DFT results

Within r²SCAN+SOC, Sr2Ga2Bi (Cmmm) is found to have a N(E) within ~0.2 eV of E_F of 0.495 states/eV per atom.

Within DD-r²SCANH, SrO2 (Pnma) is found to have a calculated E_gap of 6.36 eV.

AgSeO3 (P21/m, no. 11) was studied in SevenNet-0 (machine-learned potential), where its isotropic shear modulus μ (Hill approximation) equals 20.36 GPa, its polycrystalline Young's modulus (Hill) equals 52.99 GPa, its polycrystalline Poisson's ratio ν (Hill average) equals 0.301, its polycrystalline P-wave velocity equals 3.501 km s⁻¹, its transverse acoustic velocity v_T in polycrystalline form equals 1.868 km s⁻¹ and its Θ_D (elastic) equals 261.8 K.

Within vdW-DF3-opt2, Ti2TaAl3 (Cmmm, no. 65) is found to have a N(E) within ~0.2 eV of E_F of 0.667 states/eV per atom.

Within SevenNet-l3i5 (machine-learned potential), Ga7As4Sb3 (R3, no. 146) is found to have a compression modulus of 49 GPa.

IrCo4Ni (P3m1, no. 156) was studied in MACE-MPA-0 (machine-learned potential) (remark: without LO-TO splitting), where its top zone-centre optical mode equals 250 cm⁻¹.

Within PBEsol, ordered Ga0.75Al0.25N (P3m1, no. 156) (+1.6% strain along the [0001] axis, no transverse cell relaxation) is found to have a hole effective mass (harmonic mean over directions) of 0.584 m₀, a total energy per atom referenced to zero strain of 3.257 meV/atom and a uniaxial stress (tension positive) of 6.004 GPa.

Within PBEsol, Cu2Al2GeO6 (C2/m) is found to have an average of the 4 shortest interatomic distances from the Cu site of 2.337 Å.